Calculated properties

A Mn–Zn defect pair (Mn_{Ga}–Zn_{Ga}) in hexagonal GaN (charge -1, spin 2, about Cs symmetry, nucleus: Ga with 4 N at 1.93 to 1.95 Å, 3.21 Å from the atom with the most spin, mean of 2 alike) was studied in DFT-HSE06 (remark: the isotropic part lacks core polarization), where its isotropic hyperfine parameter a(⁶⁹Ga) equals 14.0 MHz and its b(⁶⁹Ga) (axial hf term, A∥ = a + 2b) equals 0.82 MHz.